crystal & system & functional & result \\
\hline
one molybdenum atom incorporated on the iridium sublattice of IrSi at 0.8 Å below the silicon-terminated (011) face & indexed with b < a < c & rev-vdW-DF2 & vertical position of Mo above the clean surface's outermost atoms -0.86 Å; shift of Mo from its lattice site 0.21 Å; shortest Mo–Si distance 2.47 Å; shortest Mo–Ir distance 2.67 Å; Bader charge on Mo 0.53 e; greatest distance moved by a host atom 0.34 Å \\
substitutional Mo on the Ni site 4.4 Å below the Ni-terminated δ-Ni2Si(100) surface & indexed with b < a < c & rev-vdW-DF2 & vertical position of Mo above the clean surface's outermost atoms -4.24 Å; shift of Mo from its lattice site 0.17 Å; shortest Mo–Si distance 2.47 Å; shortest Mo–Ni distance 2.62 Å; Bader charge on Mo 0.36 e; greatest distance moved by a host atom 0.26 Å \\
Mo in place of one Nb atom 3.3 Å below the Si-terminated NbSi2(10-12) surface & - & rev-vdW-DF2 & vertical position of Mo above the clean surface's outermost atoms -3.32 Å; shift of Mo from its lattice site 0.04 Å; shortest Mo–Si distance 2.56 Å; Bader charge on Mo 0.21 e; greatest distance moved by a host atom 0.09 Å \\
Mo in place of one Ru atom 0.3 Å below the Ru(10-11) surface & - & rev-vdW-DF2 & vertical position of Mo above the clean surface's outermost atoms -0.25 Å; shift of Mo from its lattice site 0.05 Å; shortest Mo–Ru distance 2.63 Å; Bader charge on Mo 0.64 e; greatest distance moved by a host atom 0.02 Å \\
substitutional Mo at the Co site 0.1 Å below the Co/Si-terminated CoSi(100) surface & - & rev-vdW-DF2 & vertical position of Mo above the clean surface's outermost atoms 0.36 Å; shift of Mo from its lattice site 0.42 Å; shortest Mo–Si distance 2.44 Å; shortest Mo–Co distance 2.87 Å; Bader charge on Mo 0.08 e; greatest distance moved by a host atom 0.12 Å \\
substitutional Mo at the Al site 2.1 Å below the Al/Ni-terminated NiAl(110) surface & - & rev-vdW-DF2 & vertical position of Mo above the clean surface's outermost atoms -2.05 Å; shift of Mo from its lattice site 0.08 Å; shortest Mo–Ni distance 2.41 Å; shortest Mo–Al distance 2.89 Å; Bader charge on Mo 0.41 e; greatest distance moved by a host atom 0.07 Å \\
Mo in place of one Cu atom 5.4 Å below the Cu(100) surface & - & rev-vdW-DF2 & vertical position of Mo above the clean surface's outermost atoms -5.31 Å; shift of Mo from its lattice site 0.05 Å; shortest Mo–Cu distance 2.57 Å; Bader charge on Mo 0.48 e; greatest distance moved by a host atom 0.13 Å \\
Mo in place of one Al atom 5.8 Å below the Al-terminated RuAl(100) surface & - & rev-vdW-DF2 & vertical position of Mo above the clean surface's outermost atoms -5.78 Å; shift of Mo from its lattice site 0.02 Å; shortest Mo–Ru distance 2.59 Å; shortest Mo–Al distance 3.00 Å; Bader charge on Mo 0.80 e; greatest distance moved by a host atom 0.05 Å \\